When ScRuPtZn (Pmmm) is calculated with r2SCAN meta-GGA, the permittivity at 633 nm (ε1) is 9.4 and the permittivity at 633 nm (ε2) is 23.

We ran r2SCAN meta-GGA on NaZnZr2F11 (C2/m) and found that its gap slope with pressure is -20.6 meV/GPa, its calculated gap slope with log volume is 1.56 eV, its calculated least direct gap slope with log volume is 1.66 eV and its hydrostatic bulk modulus is 75.8 GPa.

We ran r2SCAN meta-GGA on La3Al4Ge4 (C2/m) and found that its density is 5.44 g/cm³.

When MnCoIr6 (P4/mmm) is calculated with r2SCAN meta-GGA, the absorption of a small sphere in water (400 to 700 nm) is 7.5 μm²/μm³ and the absorption of a small sphere in water (700 to 1350 nm) is 2.4 μm²/μm³.